According to GGA-PBE, Ni1 Rb2 Te2 [Immm] (+1% uniaxial deformation along [010]) has a maximum first-shell Rb–neighbour separation r$_{max}$ of 4.711 Å and an avg. transverse strain ε$_{T}$ of -0.212 %.
According to GGA-PBEsol, Ca1 Hf1 Rb2 Se4 [C2/m] (+3.6% uniaxial deformation along [100]) has a maximum first-shell Rb–neighbour separation r$_{max}$ of 3.487 Å and an avg. transverse strain ε$_{T}$ of -0.837 %.
At the GGA-PBE level, O4 Rb4 Sn1 [P$\bar{1}$] shows a maximum first-shell Rb–neighbour separation r$_{max}$ of 3.284 Å.
According to GGA-PBEsol, ordered Rb$_{0.5}$K$_{0.5}$CuO$_{2}$ [Amm2] has a maximum first-shell Rb–neighbour separation r$_{max}$ of 2.878 Å.